Computed values

| compound | symmetry | method | remark | result |
|---|---|---|---|---|
| Mn5Cu | Cmmm | r²SCAN | doubtful: the cell isn't fully relaxed | density of electronic states g(E) within roughly 0.2 eV on either side of the Fermi level 0.794 states/eV per atom; spin polarization near the Fermi level -56.68 %; largest local magnetic moment (spin contribution) 3.804 μ_B |
| Rh5Ti | Cmmm | HSE | - | bulk modulus 268 GPa |